MACE-MPA-0 (machine-learned potential) gives the (111) surface of Li2O in Fm-3m (13.4 Å film) a γ$_{surf}$ of 0.43 J m⁻².

PBE predicts that an isolated sheet of S$_{3}$Se$_{3}$Sn$_{2}$Zr has a hole conductivity effective mass (directional harmonic mean) of 0.328 m_0.

PBE gives the (100) surface of Si5C2Ge3 in I-4m2 (5.4 Å film) a γ$_{surf}$ of 0.98 J m⁻².

r2SCAN predicts that the (111) face of C (carbon) in Fd$\bar{3}$m (10.3 Å film, hydrogen-capped) has a z$_{max}$ − z$_{min}$ of the non-H nuclei in the slab of 8.704 Å and a minimum pair distance r$_{min}$ (H atoms omitted) of 1.534 Å.